Computed values

PBEsol predicts that a (111) superlattice of perovskite SrTiO3 and CaTiO3 (3 and 1 cation planes in turn, stress-free, space group R3) (remark: not checked against measurements) has a lowest zone-center optical phonon frequency of the 40-atom cell without LO-TO splitting of 54 1/cm and a highest optic-mode wavenumber at the Brillouin-zone centre (cell of 40 atoms, LO–TO splitting omitted) of 820 1/cm. ωB97M-V/SMD//B3LYP-D4 with 12 explicit outer waters and a learned potential's vibrations gives the aqueous conversion of [In(N2H5)(OH)(H2O)4]³⁺ (octahedral, singlet, ligand bound by 1 amine N, protonated at amine N) to [In(N2H4)(H2O)6]³⁺ (capped trigonal prismatic, singlet, ligand bound by 1 amine N) (balanced by liquid water; ligand, in any protonation state: hydrazine) (remark: not checked against measurements; unsure by about 10 kJ/mol) a standard free energy change ΔG° at 25 °C of 11.0 kJ mol⁻¹. r²SCAN+rVV10 predicts that an m-ZrO2 (001) slab in vacuum (P21/c, 6 cation layers) (with 2 HCl taken up on each face per 27 Å² cell) (remark: not checked against measurements; sensitive to the arrangement of H) has a magnitude of the vacuum potential step across the slab of 0.01 eV and an IP − IP_bare (each from the bulk valence band edge and averaged over both faces) of 1.37 eV. r²SCAN with HSE06 band edges predicts that La at a substitutional site (La_C) in diamond (C) (remark: not converged with the cell's size; this method missed its lab check on levels) has a 0–0 transition energy for hole capture starting from charge state -1 of 2.91 eV, a reorganisation energy λ for hole capture by a centre of charge -1 of 0.40 eV, an average phonon energy for hole capture in charge state -1 of 62 meV, a Huang–Rhys factor (lower bound) for hole capture in the -1 charge state of 6.5, a classical barrier ΔEb for non-radiative hole capture in the -1 charge state of 3.89 eV and an emission linewidth at room temperature for hole capture by the -1 charge state of 0.41 eV. HSE06-D3//r²SCAN+rVV10 predicts that Co(acac)3 adsorbed on α-cristobalite SiO2(101) with 4.9 single silanols per nm² (coverage 0.61 per nm², intact) (remark: the same calculation in r2SCAN+rVV10 missed its lab check) has an adsorption energy E_ads (negative = exothermic) of -1.44 eV. r²SCAN + spin-orbit coupling + Boltzmann transport with a constant relaxation time predicts that orthorhombic HfNiGe (hafnium nickel germanide) [Pnma] (r2SCAN structure, axes b < a < c) (remark: the same calculation in r2SCAN missed its lab check on Hall coefficients for a constant mean free path; so anisotropic that a polycrystal's value can lie far from the mean) has a 295 K ordinary Hall coeff. (low field, B along a, − for electrons, + for holes) of -141 ×10⁻¹⁰ m³/C, an initial slope dρ_H/dB of the ordinary Hall resistivity for B ∥ b at 295 K (negative if electron-like) of 34.9 ×10⁻¹⁰ m³/C, a RH (ordinary, B → 0, B ∥ c, T = 295 K, negative if electron-like) of 118 ×10⁻¹⁰ m³/C and a low-field ordinary Hall constant at 295 K, averaged over field directions (positive if hole-like) of 4.16 ×10⁻¹⁰ m³/C. LDA predicts that wurtzite Al0.67Sc0.33N with Gd on 16.7% of the cation sites (stress-free, one quasi-random Al24Sc16Gd8N48 cell, single domain) (remark: not checked against measurements) has a stress-form piezoelectric constant (e33) of 3.05 C m⁻², a stress-form piezoelectric constant (e31) of -0.84 C m⁻², a stress-form piezoelectric constant (e15) of -0.28 C m⁻² and an e31,eff of a substrate-clamped thin film of -3.34 C m⁻². HSE06 on r²SCAN geometries predicts that an O atom (bonded to 4 In; 2.77 Å from the defect) at an O vacancy (charge +2; the missing O was bonded to 2 In, 1 Ga and 1 Zn; nearest metals Zn at 1.9 Å, In at 2.3 Å, In at 2.5 Å, Ga at 2.5 Å and Ga at 3.6 Å) in amorphous In-Ga-Zn-O (In:Ga:Zn = 10:1:1) (remark: such values missed their lab check; a learned potential made the glass) has a nuclear quadrupole coupling constant C_Q of ¹⁷O of 1.69 MHz. r²SCAN predicts that hydrogen interstitial near the interface between orthorhombic Hf0.5Zr0.5O2(100) and amorphous SiO2 (4.1 Å into the orthorhombic Hf0.5Zr0.5O2 from interface 2, bonded to 1 O at charge +1, bonded to 1 Hf + 2 Zr at charge -1) (remark: one site in one model; its depth differs with its charge; the same calculation in HSE06 missed its lab check) has an E(+1/-1) − Ev, orthorhombic Hf0.5Zr0.5O2 of 3.38 eV. HISS predicts that interstitial O in amorphous In-Ga oxide (In:Ga = 1:1) (at a site where it rests at charge 0 as a peroxide ion, with O bonded to Ga at 1.89 Å, In at 2.21 Å, and O bonded to In at 2.15 Å, Ga at 2.27 Å, In at 2.37 Å) (remark: a learned potential made the glass; not checked against measurements, and a related check on crystals missed; a single hole may be bound too weakly; one site in one model) has a (-1/0) thermodynamic transition level below the conduction band edge of 1.29 eV, a (-2/-1) thermodynamic transition level below the conduction band edge of 1.38 eV, a (-1/0) thermodynamic transition level above the valence band edge of 2.26 eV and a (-2/-1) thermodynamic transition level above the valence band edge of 2.17 eV. r²SCAN+rVV10 gives an inhibitor layer of aniline (bound by aniline + OH* → C6H6N* + H2O) on amorphous InGaZnO4 with 6.9 OH per nm² (1.16 nm² cell) (remark: this method missed its lab check on layers' densities and losses; one patch of a glass that a learned potential made; sensitive to the site; the slab has a lower form) an areal density at saturation (limit: no sites left, or further molecules bound more than 0.7 eV less strongly than the first) of 4.3 molecules per nm². RPBE//rev-vdW-DF2 predicts that the reaction HI* + O* → OH* + I* on Ru/Si-terminated CsCl-type RuSi(110) (remark: not checked against measurements) has a reaction energy relative to isolated adsorbed species, without coadsorbate interactions of -1.47 eV. HSE06 (relaxed in HSE06) predicts that one F atom replacing one O atom in amorphous In-Ga-Zn oxide (In:Ga:Zn atomic ratio 1:1:4) (at an O site originally bonded to Ga at 1.82 Å, Zn at 1.90 Å, Zn at 1.94 Å) (remark: a learned potential made the glass; not checked against measurements; one site in one model) has a reaction energy ΔE for V_O (charge 0) + ½F2 → filled site (charge +1) with EF at the conduction band minimum (negative if favourable) of -3.99 eV and a reaction energy ΔE for V_O (charge +2) + ½F2 → filled site (charge +1) with EF at the conduction band minimum (negative if favourable) of -4.70 eV. RPBE-D3//r²SCAN+rVV10 gives an otherwise bare Cu2O(111) slab with adsorbed methanol (coverage 0.81 per nm², intact) an adsorption energy E_ads (negative = exothermic) of -1.09 eV. scalar-relativistic r²SCAN predicts that a system of two uncharged Cs atoms in free space (lowest electronic state found, spin-unrestricted) has a ⟨S²⟩ at 1.4 Å of 2.01, a ⟨S²⟩ at 1.5 Å of 6.01, a ⟨S²⟩ at 1.6 Å of 6.01, a ⟨S²⟩ at 1.8 Å of 0.00, a ⟨S²⟩ at 2 Å of 0.00 and a ⟨S²⟩ at 2.2 Å of 0.00. ωB97M-V with measured sublimation enthalpies gives the reaction Ir(C2H4)2Cp(g) + 20 N2O(g) → Ir(s) + 9 CO2(g) + 9/2 H2(g) + 20 N2(g) + 2 H2O(g) (remark: this method missed its lab check) a heat of reaction at 298 K (ΔH) of -61.62 eV. CCSD(T)//ωB97X-D3(BJ) gives the gas-phase reaction e + OsO3 → OsO2 + O⁺ + 2e (remark: not checked against measurements; a large triples correction) a thermochemical reaction threshold ΔE(0 K) of 19.71 eV. LAK on r²SCAN geometries gives an O atom (bonded to 3 In and 1 Zn; 3.65 Å from the defect) at interstitial H (charge +1; as a hydroxyl; nearest metals In at 2.7 Å, In at 2.8 Å, In at 2.9 Å, In at 2.9 Å and In at 3.0 Å) in amorphous In-Ga-Zn-O (In:Ga:Zn = 2:3:1) (remark: such values missed their lab check; a learned potential made the glass) a nuclear quadrupole coupling constant C_Q of ¹⁷O of -1.99 MHz. DD-r²SCAN predicts that the Fe–B complex (Fe_i–B_Si) in Si (in its lowest form at each charge) has a trace of the relaxation volume tensor for q = +1, EF at the VBM of -10.5 Å3, a relaxation volume in charge state +1 with the Fermi level at the conduction band minimum of -13.2 Å3, a (dE_f/dε_∥)_min over orientations, (001) biaxial strain, tension positive, q = +1, EF = E_VBM of 78 meV/%, a biaxial strain coefficient of the defect formation energy ((001) plane, tensile positive), highest value over all orientations, charge state +1, Fermi energy at the valence-band edge of 84 meV/%, a rate of change of the formation energy with uniaxial-stress tensile strain along [110], q = +1, Fermi energy at the valence band edge, lowest value over orientations of 25 meV/% and a maximum strain derivative of the defect formation energy over orientations, uniaxial tension along [110], charge state +1, Fermi level at the VBM of 55 meV/%. transition-state theory on rev-vdW-DF2 on r²SCAN+rVV10 geometries gives one HF molecule in amorphous hydrogenated carbon (a-C:H) containing 36 at.% hydrogen (C96H54 model) (remark: not checked against measurements; the glass is a bond-switching model; uncertain by an order of magnitude or more; a real film may be far more permeable) a base-10 logarithm of the dilute-gas permeability P in mol/(m s Pa) at 200 °C, median across 5 cells of -23.3 and a base-10 logarithm of the dilute-gas permeability P in mol/(m s Pa) at 400 °C, median across 5 cells of -20.7. HISS gives a regular C-C bond with added 2 H near the interface of SiO2 on the polar faces of 4H-SiC (model 4) (1.1 Å into the 4H-SiC from interface 1, the Si face, (0001), of 4H-SiC against SiO2) (remark: one site in one model; the defect moves or rebonds away from this site; not checked against measurements) a passivation reaction energy referenced to H2 molecules, with the Fermi level at midgap of 4H-SiC (negative = exothermic) of -0.32 eV. PBEsol predicts that the Σ5 (310)[001] symmetric tilt grain boundary in CsCl-type IrAl containing interstitial H (one solute atom per 0.85 nm²) (remark: not checked against measurements) has a change in ideal work of separation per segregant atom, Rice-Wang thermodynamic model, segregant at its most favourable site on either fracture surface (negative if embrittling) of -0.87 eV. r²SCAN+rVV10 gives the reaction O-H* + MoCl5 → O-MoCl4* + HCl at a full inhibitor layer of pyrrole (bound by pyrrole + OH* → C4H4N* + H2O; 2.7 per nm²), less one molecule per cell, on amorphous Al2O3 with 7.2 OH/nm² (1.11 nm² cell) (remark: not checked against measurements; an unconfirmed saddle; one patch of a glass that a learned potential made; the slab has a lower form) a saddle-point energy relative to the isolated reactants of -0.92 eV, an activation barrier relative to the adsorbed state of 0.87 eV and a transition-state energy difference between the inhibited and uninhibited surfaces (inhibited − uninhibited, each at its best site) of 0.39 eV. RPBE ΔSCF on r²SCAN+rVV10 geometries gives a Cl atom (in Cl3OW; bonded to W, and to Ru of the surface) of reacted WOCl4 (split into Cl3OW (on Ru) and Cl (on Ru)) on adsorbate-free Ru (0001) facet (coverage 0.99 per nm²) (remark: not checked against measurements; other products may be lower) a Cl 2p3/2 core-electron binding energy shift (ΔCEBE) relative to Cl bound to W in an isolated WOCl4 molecule once the adsorbate-free substrate's work function is added of -1.90 eV.